DFT (r2SCAN) predicts that the Pt/BeTe(001) contact has an interface energy of -0.76 J/m².
DFT (r2SCAN) gives the WIr₃/AlN(0001) contact an interface energy of 2.66 J/m².
r2SCAN+rVV10 predicts that a two-layer HfNCl slab has a work of separation of 0.248 J/m², a shear stiffness of 11.3 GPa/nm and a gap between the layers' outermost nuclei of 3.024 Å.
DFT (r2SCAN) gives Er3Si5 on Si(001), with segregated Ge an interface energy of 0.90 J/m².
r2SCAN+rVV10 gives Ta₂Si(101) (CuAl2 structure) covered by In(101) a work of separation of 2.46 J/m², a work of adhesion (at most twice the metal's surface energy) of 1.03 J/m², a contact angle of 0 degrees and a spacing of 2.05 Å.
a dielectric-dependent hybrid + spin-orbit coupling gives the Sr0.5Pb0.5Sn0.25Ti0.75O3/Y0.5La0.5ScO3 heterojunction, pseudomorphic on Y0.5La0.5ScO3(001) (remark: this method failed a lab check: barrier for electrons) an electron barrier from the first layer into the second of 2.735 eV.
r2SCAN+rVV10 predicts that MgAg(100) on top of CaS(100) (remark: this method failed a lab check: work of separation) has a work of separation of 0.74 J/m².
DFT (r2SCAN) predicts that the interface between a-TiZrO₄ and Si (remark: a learned potential made the glass; this method failed its lab check) has an insulator density of 4.289 g/cm³ and an insulator's optical permittivity of 4.565.
r2SCAN+rVV10 predicts that CdTe(110) on top of GeS(001) has a work of separation of 0.21 J/m², a shortest distance across of 2.65 Å and an interface dipole of 0.04 eV.
r2SCAN+rVV10 gives Pm-3m HoMg(110) on C2/m TaSb2(20-1) a work of separation of 2.33 J/m², a shortest distance across of 2.76 Å and a contact potential of -1.12 eV.
r2SCAN+rVV10 predicts that Zn(0001) on TiSi2(111) (C54 structure) has a work of separation of 1.37 J/m², a work of adhesion (at most twice the metal's surface energy) of 1.15 J/m², a contact angle of 0 degrees and a spacing of 1.69 Å.
HSE06 + spin-orbit coupling gives the Ga0.4375Al0.5625P/Al0.625In0.375P heterojunction, pseudomorphic on Al0.625In0.375P(001) an electron barrier from the first layer into the second of 0.140 eV, a hole barrier from the first layer into the second of 0.171 eV, a theoretical first layer's gap of 1.879 eV and a theoretical second layer's gap of 2.189 eV.
r2SCAN with HSE06 band edges gives GaMo/a-Al₂O₃ (remark: a learned potential made the glass; doubtful) a hole barrier of 4.152 eV.
HSE06 + spin-orbit coupling predicts that the Ga₀.₂₅In₀.₇₅P/Mg₀.₉₃₇₅Cd₀.₀₆₂₅Se heterojunction, pseudomorphic on GaAs₀.₆₂₅Sb₀.₃₇₅(110) (remark: this method failed a lab check: barrier for electrons) has an electron barrier from the first layer into the second of 0.625 eV.
r2SCAN+rVV10 gives TiN(100) on top of CaPdF₆(01-12) (remark: this method failed a lab check: work of separation) a work of separation of 3.73 J/m².
a dielectric-dependent hybrid + spin-orbit coupling predicts that the β-Ga₂O₃/β-Ga₁.₇₅In₀.₂₅O₃ heterojunction, pseudomorphic on β-Ga₂O₃(010) (remark: this method failed a lab check: barrier for holes) has a hole barrier from the first layer into the second of 0.043 eV.
DFT (r2SCAN) predicts that the interface between a-SiO₁.₂₂N₀.₅₂ and InAlAs₂ (remark: a learned potential made the glass; this method failed its lab check) has an insulator density of 2.412 g/cm³ and an insulator's optical permittivity of 2.592.
DFT (r2SCAN) gives the Ta/H-terminated diamond(100) contact an interface energy of 2.86 J/m².
r2SCAN+rVV10 with HSE06 band edges predicts that AlP(110) contacted by Ni₅Ge₃(001) (remark: this method failed a lab check: a barrier's change between two metals on one substrate) has an electron barrier of 0.82 eV and a hole barrier of 1.44 eV.
DFT (r2SCAN) gives substitutional Sn on the Si site at the ScSi(010)/Si(001) interface (1.69×10¹⁴/cm²) (remark: an idealized interface; this method failed its lab check) an energy relative to the main interface site (in place of Si, in the interior of Si) of 0.04 eV, an energy relative to the main interface site (in place of Si, in the seventh atomic layer of Si) of 0.04 eV, an energy relative to the main interface site (in place of Si, in the third atomic layer of Si) of 0.04 eV, an energy relative to the main interface site (in place of Si, in the second atomic layer of Si) of 0.05 eV, an energy relative to the main interface site (in place of Si, in the first atomic layer of Si) of 0.00 eV and an energy relative to the main interface site (in place of Si, in the third atomic layer of ScSi) of 0.17 eV.
hybrid DFT (HSE06) predicts that P_Si substitutional impurity at the NiSi(001)∥Si(001) interface (1.12×10¹⁴/cm²) (remark: an idealized interface; the same calculation in r2SCAN failed its lab check) has a shift of the electron barrier (doped less clean) of -0.17 eV.
DFT (r2SCAN) gives OsZr/a-Al₂O₃ (remark: a learned potential made the glass) a work function of the parted electrode of 3.222 eV and a unrelaxed work of separation of 3.029 J/m².
r2SCAN+rVV10 predicts that ZrO₂(111) (baddeleyite structure) covered by Re(0001) (remark: this method failed a lab check: a work of adhesion's change between two substrates) has a work of separation of 1.62 J/m², a work of adhesion (at most twice the metal's surface energy) of 1.62 J/m² and a contact angle of 120 degrees.
r2SCAN+rVV10 predicts that Zr₃GeO₈(001) on top of WSi₂(001) (remark: an idealized interface; this method failed its lab check) has an inverse interface capacitance with relaxed ions of 0.5 m²/F and an added equivalent oxide thickness with relaxed ions of 0.2 Å.